DFT results

r²SCAN+D3(BJ) gives Sn2NbTe2S2Se2 [Cm] an E_f of -0.5 eV atom⁻¹.

SevenNet-l3i5+D3(BJ) (machine-learned potential) predicts that a v_Se^0 center (site 2 of 4) in Zn7MgS4Se4 [P1] (vs. pure elements, 32 atoms/cell) has a formation enthalpy of 3.6 eV.